First-principles data

We ran r2SCAN+rVV10 on a surface O atom (bonded to 3 Al, and to Al of the adsorbate; 0.1 Å below the adsorbate-free surface's top heavy atom) beside intact adsorbed AlEt3 on pristine α-Al2O3(0001) (coverage 0.73 per nm²) (remark: at best metastable, as a reacted form is lower) and found that its shortest O–Al bond length is 1.80 Å, its longest O-Al bond distance is 2.03 Å and its O(surface)-Al(adsorbate) bond distance is 1.87 Å.